First-principles data

Compound; Symmetry; Functional; Result
monoclinic PdPt3Rh4; C2/m; r²SCAN; "shear modulus 107 GPa; Young's modulus 282 GPa; Poisson ratio 0.31; density 15.8 g/cm³; hydrostatic bulk modulus 253 GPa; universal anisotropy index 0.32"
Bi4CdS7; Cm; r2SCAN+rVV10; "field gradient Vzz (Cd) -11.7 ×10²¹ V/m²; field gradient's asymmetry (Cd) 0.03"
rhombohedral BrSb2Se; R-3m; r2SCAN+rVV10; mean electron mass 0.25 electron masses
cubic CoPuSb; F-43m; r²SCAN; "effective density of valence states at 300 K 1.5e+19 per cm³; distance to the next valence band of its spin 0.00 eV; distance to the valence top of the other spin 0.02 eV"
SnRuTe; P21/c; r²SCAN; "mean Bader basin volume (Sn) 20.9 Å³; mean Bader basin volume (Ru) 18.6 Å³; mean Bader basin volume (Te) 26.1 Å³"
Mg4Co7As6; Im-3m; r²SCAN; "nearest neighbours (Co–As) 2.40 Å; nearest neighbours (Mg–Co) 2.73 Å"
monoclinic Pd2SiSr2; C2/c; HSE; calculated band gap 0.00 eV
Ir3Zn2Ga2; R-3m; r²SCAN; states at Fermi level with spin-orbit coupling 0.44 per eV per atom
triclinic MoO6SrV; P1; r2SCAN+U; "effective density of valence states at 300 K 8.3e+20 per cm³; distance to the next valence band of its spin 1.92 eV; distance to the valence top of the other spin 1.95 eV"
orthorhombic GdO3Y; Pnma; r²SCAN; "electron density of states mass 0.55 m_e; effective density of conduction states at 300 K 1e+19 per cm³; distance to the next conduction band of its spin 0.36 eV; hole mass 2.2 m_e; hole density of states mass 2.0 m_e; effective density of valence states at 300 K 7e+19 per cm³"
orthorhombic AuGa4Rh; Imma; r²SCAN; "colour CIELAB (L*) 81; colour CIELAB (a*) 9; colour CIELAB (b*) 10; colour CIELAB (C*) 13"
monoclinic C10H16O; P2_1; r2SCAN+rVV10; "mean Bader charge (C) 0.10 e; mean Bader charge (H) 0.02 e; mean Bader charge (O) -1.22 e"